Calculated properties

We ran HSE06 on a Mn_Si center in diamond cubic silicon (charge -2, spin 5/2, about Td symmetry, nucleus: Si with 3 Si at 2.33 Å and 1 Mn at 2.43 Å, 2.43 Å from the atom with the most spin, mean of 4 alike) (remark: the isotropic part lacks core polarization) and found that its isotropic part of the ²⁹Si hyperfine tensor is 17.6 MHz and its ²⁹Si dipolar hyperfine coupling T (A∥ = a_iso + 2T) is -0.18 MHz.